## NH₂N* → NH₂* + N* on Mo(111)
harmonic transition-state theory on optB88-vdW//rev-vdW-DF2 results
remark: the same calculation in rev-vdW-DF2 missed its lab check on barriers
log10(k_1/s⁻¹), forward step, T = 200 °C: 11.1
log10(k_1/s⁻¹), forward step, T = 300 °C: 11.5
log10(k_1/s⁻¹), forward step, T = 400 °C: 11.8